Calculated properties

We ran r2SCAN on Cu2Zn3 (Imma) and found that its mean Bader basin volume (Cu) is 12.8 Å³ and its mean Bader basin volume (Zn) is 14.2 Å³.
When C13H10ClNO2 (P1) is calculated with r2SCAN+rVV10, the mean Bader basin volume (C) is 9.0 Å³, the mean Bader basin volume (H) is 6.1 Å³, the mean Bader basin volume (O) is 18.0 Å³, the mean Bader basin volume (N) is 11.4 Å³ and the mean Bader basin volume (Cl) is 29.8 Å³.
We ran r2SCAN on BaZrGe2O7 (C2) and found that its mean Bader basin volume (Ba) is 23.3 Å³, its mean Bader basin volume (Zr) is 10.5 Å³, its mean Bader basin volume (Ge) is 8.1 Å³ and its mean Bader basin volume (O) is 15.7 Å³.
When Ba5Rh (Pmma) is calculated with r2SCAN, the mean Bader basin volume (Ba) is 52.3 Å³ and the mean Bader basin volume (Rh) is 43.8 Å³.
When Cl3I3STl8 (R-3m) is calculated with r2SCAN+rVV10, the mean Bader basin volume (Tl) is 34.2 Å³, the mean Bader basin volume (S) is 31.3 Å³, the mean Bader basin volume (I) is 49.0 Å³ and the mean Bader basin volume (Cl) is 32.2 Å³.
When CoRhSn4 (C2/c) is calculated with r2SCAN, the mean Bader basin volume (Co) is 15.4 Å³, the mean Bader basin volume (Rh) is 19.4 Å³ and the mean Bader basin volume (Sn) is 23.2 Å³.
We ran r2SCAN on Au2PtAl (P4mm) and found that its mean Bader basin volume (Au) is 19.2 Å³, its mean Bader basin volume (Pt) is 20.8 Å³ and its mean Bader basin volume (Al) is 4.9 Å³.
We ran r2SCAN on CSi2W2Y (P4/mmm) and found that its mean Bader basin volume (Y) is 14.9 Å³, its mean Bader basin volume (W) is 15.8 Å³, its mean Bader basin volume (Si) is 17.9 Å³ and its mean Bader basin volume (C) is 11.1 Å³.
We ran r2SCAN on Sr2Cu4Sb3As (P-4m2) and found that its mean Bader basin volume (Sr) is 19.1 Å³, its mean Bader basin volume (Cu) is 16.1 Å³, its mean Bader basin volume (Sb) is 29.2 Å³ and its mean Bader basin volume (As) is 24.3 Å³.
When Mo4Nb3V (Pmmm) is calculated with r2SCAN, the mean Bader basin volume (Nb) is 14.9 Å³, the mean Bader basin volume (V) is 11.4 Å³ and the mean Bader basin volume (Mo) is 18.2 Å³.
We ran r2SCAN on Ni2SnTb6 (Immm) and found that its mean Bader basin volume (Tb) is 23.3 Å³, its mean Bader basin volume (Ni) is 24.4 Å³ and its mean Bader basin volume (Sn) is 41.5 Å³.
We ran r2SCAN on ScTiB3 (Cmcm) and found that its mean Bader basin volume (Sc) is 9.0 Å³, its mean Bader basin volume (Ti) is 10.0 Å³ and its mean Bader basin volume (B) is 10.7 Å³.